Computed values

Al₁₉Mn₇ (P-3m1, No. 164) by r²SCAN -> ΔHf -0.2 eV per atom
V₄CuO₁₁ (Cm, No. 8) by r²SCAN+U -> ΔHf -2.1 eV per atom
Fe₂TaAs₃ (Pnma, No. 62) by r²SCAN+rVV10 -> ΔHf -0.1 eV per atom
AlLa₂O₄ (I4/mmm, No. 139) by r²SCAN -> ΔHf -3.4 eV per atom
BiInNb₃ (P4mm, No. 99) by r²SCAN+rVV10 -> ΔHf 0.0 eV per atom
BaSeS₂ (P-42₁m, No. 113) by r²SCAN+rVV10 -> ΔHf -1.3 eV per atom
V3CS2 (R-3m) by r²SCAN -> ΔHf -0.9 eV per atom
PdNbS₃ (C2/c, No. 15) by r²SCAN+rVV10 -> ΔHf -0.9 eV per atom
AlNaSi₅ (Cmc2₁, No. 36) by LAK -> ΔHf 0.0 eV per atom
Sr2MgOsO6 (I4/m) by HSE06 -> ΔHf -2.2 eV per atom
InMg₃LaAs₄ (P3m1, No. 156) by r²SCAN+rVV10 -> ΔHf -0.9 eV per atom
RuFeCaO₄ (P2₁/c, No. 14) by r²SCAN+U -> ΔHf -2.0 eV per atom
La₄Si₁₁As₁₆ (Pmn2₁, No. 31), non-spin-polarized by r²SCAN+rVV10 -> ΔHf -0.5 eV per atom
TiGa₂MgO₆ (P-1, No. 2) by r²SCAN -> ΔHf -2.6 eV per atom
BiHgNa₃O (Cmcm, No. 63) by r²SCAN -> ΔHf -0.8 eV per atom
CoPd6PtSi4 (P-62m) by r²SCAN -> ΔHf -0.6 eV per atom
HfPtTeSe₆ (P1, No. 1) by r²SCAN+rVV10 -> ΔHf -0.6 eV per atom
BiLa₃O₆ (Cmc2₁, No. 36) by r²SCAN -> ΔHf -3.1 eV per atom
FeNiSmCaO₆ (R3, No. 146) by r²SCAN+U -> ΔHf -2.3 eV per atom
Mg5VO6 (P-3m1) by r²SCAN+U -> ΔHf -2.9 eV per atom
ScMo (Pm-3m) by r²SCAN -> ΔHf 0.4 eV per atom
SnCo₆La₁₂ (Im-3, No. 204) by r²SCAN -> ΔHf -0.1 eV per atom
NbGaSbO₅ (C2/c, No. 15) by r²SCAN+rVV10 -> ΔHf -2.2 eV per atom
RuFeMn₂O₆ (R3, No. 146) by r²SCAN+U -> ΔHf -1.7 eV per atom